Computed values

HfTiVSi2Ge [Pmmn] by optB86b-vdW (remark: doubtful: it includes the strain energy of another functional's geometry) -> energy of mixing from Ti2VSi2Ge and Hf2VSi2Ge in the Cmmm structure 8.913 meV/atom
V2TiHf3Si4Ge2 [Pmm2] by DFT (PBEsol) (remark: doubtful: the cell and its end members may not have kept one structure) -> energy of mixing from Ti2VSi2Ge and Hf2VSi2Ge in the Cmmm structure 8.844 meV/atom